DFT results

hydroxylated α-Al2O3(0001), with 15.3 bridging OH per nm², band of the bend of OH bonded to two Al (the higher in wavenumber of 2 such; 4 modes per cell) at the reacting site before the step O-H* + Hf(OMe)4 → O-Hf(OMe)3* + MeOH, 1.4 nm² cell by rev-vdW-DF2 (remark: such values missed their lab check in r2SCAN+rVV10) -> harmonic wavenumber (intensity-weighted mean) 926 cm-1
wurtzite GaN with 8.33% Mg and 8.33% Zr on the cation sublattice, (0001) film, +2% biaxial strain, one Ga40Mg4Zr4N48 SQS, single-domain by DFT-LDA (remark: the same calculation in r2SCAN+rVV10 missed its lab check) -> piezoelectric constant d33,f of a clamped film (along its normal) 5.76 pm/V